Crystal, Symmetry, Case, Method, Result
(11-20) SrCuO6I surface, P312, 10.3 Å film, DFT-PBEsol, computed band gap 0.0 eV
Y5ScAl4, P4/mmm, -, BEEF-vdW, density of states within about 0.2 eV of the Fermi level 0.684 states/eV per atom